Calculated properties

compound, symmetry, functional, remark, formation energy [eV atom⁻¹], experiment
monoclinic ordered VI1.25Br0.75, "Cm, no. 8", MACE-MPA-0+D3(BJ) (machine-learned potential), not the ground state, -0.8, -
orthorhombic Sc2B3N5, "Imm2, no. 44", vdW-DF-cx, doubtful: it includes the strain energy of another functional's geometry, -1.5, -
cubic SrPbAlNbO6, "F-43m, no. 216", MACE-MPA-0 (machine-learned potential), -, -2.7, -
orthorhombic Mg2ZnSi, "Amm2, no. 38", r2SCAN, -, -0.1, -
Ba2TlTaO6, Fm-3m, r2SCAN, -, -2.7, -
rhombohedral Sr3Be3SbAs2H3, "R3, no. 146", r2SCAN, -, -0.8, -
tetragonal Sr2SeH2, "I4/mmm, no. 139", r²SCAN+D3(BJ), -, -1.3, -
hexagonal Cs4Hg2PAs, "P-6m2, no. 187", LDA, doubtful: it includes the strain energy of another functional's geometry, -0.2, -
trigonal GaAl3N2P2, "P3m1, no. 156", optB88-vdW, -, -0.7, -
GaGeP, P3m1, LDA, -, -0.2, -
CsZnSbBr6, P312, PBEsol, -, -1.1, -
tetragonal Ca4PSbO, "I4mm, no. 107", PBEsol, -, -1.7, -
PtCu3Al4, P4/mmm, PBEsol, -, -0.4, -
Y2CrN3, C2/m, PET-OMat-S (machine-learned potential), -, -1.2, -
tetragonal InZrPd2, "P4/mmm, no. 123", SevenNet-l3i5 (machine-learned potential), -, -0.6, -
hexagonal Cu3Al, "P63/mmc, no. 194", HSE06, doubtful: it includes the strain energy of another functional's geometry, -0.2, Cu3Al (phase not stated): formation enthalpy = -16.8 kcal/mol (298 K)
hexagonal Sc3In, P63/mmc, r2SCAN, -, -0.4, -
orthorhombic Ir2CuNiAl4, "C222, no. 21", LDA, -, -0.7, -
trigonal TaNb3C2N2, "P3m1, no. 156", HSE06, -, -0.8, -
tetragonal HfCo2B2, "I4/mmm, no. 139", r2SCAN, -, -0.6, -
tetragonal BeZnSi2As4, "I-42m, no. 121", PET-OMAD-S (machine-learned potential), -, -0.2, -
tetragonal RuPdAs, "P4/nmm, no. 129", LDA, -, -0.2, -
orthorhombic ordered Sc0.625Ga0.375N, "Immm, no. 71", r2SCAN, -, -1.4, -
trigonal GePb2C2Sn, "P3m1, no. 156", r²SCAN-L, -, 0.9, -